Simulation summary

According to SevenNet-l3i5 (machine-learned potential), the point defect V$_\text{Ge}^{×}$ (site 3 of 3) in Ge$_{3}$Si (No. 166) (Si-rich limit, 32-atom supercell) has a defect formation energy of 1.3 eV. At the PBEsol level, CoCu (10$\bar{1}$0) (No. 164) (8.6 Å thick film) shows an average nearest-neighbor distance of 2.415 Å, an extent of the slab's atomic coordinates along the surface normal of 7.084 Å and a minimum nearest-neighbour distance of 2.350 Å. At the HSE03 level, wurtzite BeSe (11$\bar{2}$0) (7.3 Å thick film) shows a calculated E$_{g}$^dir of 3.939 eV. As measured, bulk BeSe (zincblende, F-43m) has a smallest direct gap of 5.5 eV (direct gap at zone centre). At the PBEsol level, cinnabar HgTe shows a unit cell dimension a of 4.511 Å and a unit cell dimension c of 10.18 Å.